Simulation summary

When ordered InSb₀.₇₅P₀.₂₅ (#215) is calculated with AM05 (remark: without LO-TO splitting), the maximum zone-center phonon frequency (no LO-TO splitting) is 270 1/cm. When NiPd₃ (#221) is calculated with PBE (remark: without LO-TO splitting), the maximum zone-center phonon frequency (no LO-TO splitting) is 222 1/cm.